DFT results

According to DFT-PBE, Be2LiMnN4 (Pmn21) has a formation energy of -0.41 eV per atom.

At the DFT-PBEsol level, Tl2CdHfSe4 (I-42m) shows a formation energy of -0.70 eV per atom.

At the DFT-r2SCAN level, Mo3NbO8 (P1) shows a formation energy of -2.27 eV per atom.

According to DFT-r2SCAN, AgCuKO4 (C2/m) has a formation energy of -0.53 eV per atom.

At the HSEsol level, AlCuSe4Sn (I-4) shows a formation energy of -0.62 eV per atom.

According to r²SCAN+rVV10, BiBrMgO2 (P4mm) has a formation energy of -1.92 eV per atom.

According to r²SCAN+rVV10, PbSn2S13 (Cm) has a formation energy of -0.18 eV per atom.

At the DFT-r2SCAN level, Ca2Co3Fe2O10 (C2) shows a formation energy of -1.86 eV per atom.

According to DFT-r2SCAN, C2CsFeO6 (R-3c) has a formation energy of -1.65 eV per atom.

At the r²SCAN+U+rVV10 level, Tl2CuFeCl6 (Fm-3m) shows a formation energy of -1.04 eV per atom.

According to DFT-r2SCAN, IrLaLiO5 (P-1) has a formation energy of -1.93 eV per atom.

According to DFT-r2SCAN, B4C5Ta6Zr (P-6m2) has a formation energy of -0.75 eV per atom.

At the DFT-r2SCAN level, K3Pt4In2 (Imma) shows a formation energy of -0.34 eV per atom.

At the DFT-HSE06 level, hexagonal FeInO3 (P63/mmc) shows a formation energy of -1.69 eV per atom.

At the DFT-r2SCAN level, Ba3O9RaTa2 (P3) shows a formation energy of -3.19 eV per atom.

At the DFT-r2SCAN level, CsLuS2 (P63/mmc) shows a formation energy of -2.09 eV per atom.

At the DFT-PBE level, ScPtSn (P-62m) shows a formation energy of -0.99 eV per atom.

At the DFT-r2SCAN level, Ba3Lu4O9 (R3) shows a formation energy of -3.49 eV per atom.

At the r²SCAN+D4 level, H3LaO3 (Pmn21) shows a formation energy of -2.06 eV per atom. Experimentally, H3LaO3 (P63/m) has a formation enthalpy of -1410 kJ/mol (298.15 K).

According to DFT-r2SCAN, C2LiN3Si4 (Cmc21) has a formation energy of -0.88 eV per atom.

According to r²SCAN+U, Ba2NbNiO6 (R-3m) has a formation energy of -2.73 eV per atom.

According to DFT-PBE, TbOsSi2 (Cmcm) (no spin) has a formation energy of -0.68 eV per atom.

According to DFT-r2SCAN, CrO6Pb2Ta (Fm-3m) has a formation energy of -2.22 eV per atom.

At the DFT-r2SCAN level, Mn4ScTh (Cmc21) shows a formation energy of -0.07 eV per atom.